{"formula": "stannite-type CZGeS", "xc": "GGA-PBEsol", "highest Γ-point phonon frequency of the simulation cell [cm⁻¹]": 367.5}
{"formula": "A15 Mo3Pt", "sg": "Pm-3n, #223", "xc": "r²SCAN", "highest Γ-point phonon frequency of the simulation cell [cm⁻¹]": 251.9, "ν_VRH": 0.356, "longitudinal acoustic velocity (polycrystalline average) [km/s]": 5.612, "vt (polycrystal) [km/s]": 2.653, "elastic-constant Debye temperature TD [K]": 356.3}
{"formula": "NaLi2ScP2", "sg": "P-3m1, #164", "xc": "HSE", "highest Γ-point phonon frequency of the simulation cell [cm⁻¹]": 498.6}
{"formula": "ordered AlP0.25As0.75", "sg": "C2/m, #12", "xc": "GFN1-xTB (tight binding)", "highest Γ-point phonon frequency of the simulation cell [cm⁻¹]": 284.8}
{"formula": "sodium chlorostannate", "sg": "P-31m, #162", "xc": "SevenNet-0 (machine-learned potential)", "highest Γ-point phonon frequency of the simulation cell [cm⁻¹]": 278.2}
{"formula": "Ba2ZrSnO6", "sg": "Fm-3m, #225", "xc": "optPBE-vdW", "highest Γ-point phonon frequency of the simulation cell [cm⁻¹]": 741.7}
{"formula": "Cs2RbAgF4", "sg": "Immm, #71", "xc": "r²SCAN", "highest Γ-point phonon frequency of the simulation cell [cm⁻¹]": 313.4}
{"formula": "ordered CsK0.5Rb0.5Se0.25S0.75", "sg": "Fmm2, #42", "xc": "r²SCAN", "highest Γ-point phonon frequency of the simulation cell [cm⁻¹]": 167.7, "Cs2KRbS2–Cs2KRbSe2 mixing energy (P-4m2 endmembers as reference) [meV per atom]": 1.631}
{"formula": "CaPtGa2Sn", "sg": "Fmm2, #42", "xc": "PET-OMat-S (machine-learned potential)", "highest Γ-point phonon frequency of the simulation cell [cm⁻¹]": 207.0}
{"formula": "argentous oxide", "sg": "Imma, #74", "xc": "PET-OMAD-S (machine-learned potential)", "highest Γ-point phonon frequency of the simulation cell [cm⁻¹]": 484.2}
{"formula": "NbWNiAl3", "sg": "R3m, #160", "xc": "GGA-PBEsol", "highest Γ-point phonon frequency of the simulation cell [cm⁻¹]": 570.9, "W2NiAl3–Nb2NiAl3 mixing energy (R-3m endmembers as reference) [meV per atom]": -24.40}
{"formula": "SiMoO5", "sg": "C2/c", "xc": "HSE", "highest Γ-point phonon frequency of the simulation cell [cm⁻¹]": 1097}